At the GGA-PBEsol level, Mg2Cd4TeSSe4 (C2/m) (remark: doubtful: the cell and its end members may not have kept one structure) shows a mixing enthalpy with respect to Immm MgCd$_2$SSe$_2$ and Immm MgCd$_2$TeSe$_2$ of 2.712 meV/atom.